Computed values

According to r2SCAN, monoclinic Zn4MnSe5 (space group Cm, #8) (absolute temperature 300 K) has a median free path (heat carriers) of 170 nm, a median speed (heat carriers) of 2.3 km/s and a median lifetime (heat carriers) of 62 ps.

According to r²SCAN+SOC, hexagonal YbMgSn (space group P-62m, #189) (remark: The undoped crystal's own electrons and holes change the coefficient by 10 μV/K or more up to 10²¹ per cm³ at 300 K, up to 10²¹ at 600 K and up to 10²¹ at 900 K, and the second set's often at heavier doping and lower temperature too. Those values, of which some even have their sign reversed, hang on the overlap, and on giving electrons and holes the same relaxation time. r2SCAN can close a real gap; The holes are so heavy that they may hop rather than move in bands, which the calculation assumes) has a undoped Seebeck coefficient (a, 300 K) of -90 μV/K, a undoped Seebeck coefficient (a, 600 K) of -114 μV/K, a undoped Seebeck coefficient (a, 900 K) of -92 μV/K, a undoped Seebeck coefficient (c, 300 K) of -123 μV/K, a undoped Seebeck coefficient (c, 600 K) of -113 μV/K and a undoped Seebeck coefficient (c, 900 K) of -89 μV/K.

According to r2SCAN, BiMgO(AsO4) (space group P-1) (at 600 K) has a lattice thermal conductivity within one 100 nm grain (a) of 1.8 W/(m K), a lattice thermal conductivity within one 100 nm grain (b) of 1.9 W/(m K) and a lattice thermal conductivity within one 100 nm grain (c) of 1.9 W/(m K).

At the r2SCAN level, trigonal MgBe2As2 (space group P-3m1, #164) shows an electron Frohlich coupling of 0.524, an electron polaron binding of 21 meV, an electron polaron mass of 0.34 m_e, a hole Frohlich coupling of 0.684, a hole polaron binding of 28 meV and a hole polaron mass of 0.69 m_e.